DFT results

[r2SCAN + T-matrix and Boltzmann transport] zinc blende GaSb in F-43m, #216, H-on-Sb substitution, charge q = 0, off-site relaxation of H, quasi-interstitial beside the vacant site (remark: this method missed its lab check; rough, as an atom is too loosely held to be harmonic): lattice thermal conductivity at 300 K for a defect concentration of 1 × 10¹⁷ cm⁻³ = 35.8 W/mK, lattice thermal conductivity at 300 K for a defect concentration of 1 × 10¹⁸ cm⁻³ = 32.7 W/mK, phonon thermal conductivity at 300 K and a defect density of 1 × 10¹⁹ cm⁻³ = 21.8 W/mK, lattice thermal conductivity (LTC) with 1 × 10^20 defects/cm^3 at T = 300 K = 8.73 W/mK
[rev-vdW-DF2] Ge(100)-2×1 saturated with one SH and one H per dimer (SH groups aligned on one side of the row), band of the Hf-Cl stretch of Cl bonded to Hf (the higher in wavenumber of 2 such; one mode per cell) at the reacting site after the step S-H* + HfCl4 → S-HfCl3* + HCl, supercell cross-section 1.3 nm² (remark: the product may have lower forms): vibrational frequency in the harmonic approximation = 389 1/cm
[r2SCAN+rVV10] amorphous SiO2 surface with a coverage of 4.1 OH/nm², etch step (*O)3SiF + CF4(g) → (*O)2SiF2 + *OCF3 (CF4 breaking the Si-O back bond), Si site, starting coordination 1 F (1.58 Å) + 3 O (1.60, 1.61, 1.63 Å), rupture of the 1.63 Å bond, lateral cell area 1.45 nm² (remark: one patch of a glass that a learned potential made; one site of one small amorphous model; the reference surface relaxed to a lower form; the surface is metastable, as it has a lower form): vibrational zero-point correction to ΔE‡ with respect to the pre-reaction adsorption complex = -0.01 eV, ΔE_ZPE of the transition state vs. separated reactants = 0.00 eV, zero-point energy correction to the adsorption energy prior to reaction = 0.01 eV, ZPE correction to the reaction energy (separated reactants → product) = 0.01 eV
[one-shot HSE06 on r2SCAN+rVV10 orbitals and geometries] free-standing (001) slab of antipolar orthorhombic (Pbca) Hf0.5Zr0.5O2 with 6 cation layers, indices on the 10.0×5.2×5.1 Å cell, Hf/Zr in alternate planes, no passivation, 2 Gd_Hf and 1 V_O per 53 Å² supercell, dopants in the top cation layer (remark: not checked against measurements; includes a lasting rearrangement of the host; the k-mesh can miss a band edge; 4f levels left out): depth of the valence band maximum below the vacuum level of the face near the dopants = 7.55 eV, ionization energy at the surface far from the dopants = 7.72 eV, E_EA at the dopant-side face = 2.54 eV, χ (surface far from the dopants) = 2.71 eV, computed band gap (counting any surface states) = 5.01 eV